{"formula": "thermal ALD of W on W(110) using WOCl4 and (CH3)3CNH2", "case": "doses: 10 Pa for 2 s then 100 Pa for 10 s, with 5 s purges", "xc": "a mean-field microkinetic model on optB88-vdW//rev-vdW-DF2 (worse than guessing on published processes)", "remark": "this model missed its lab check; no growth of W, with solid WCl3 favoured; that may be false, as this functional puts deposition too far uphill", "net number of W atoms deposited per unit area per cycle at 200 °C [atoms/nm²]": 0.00}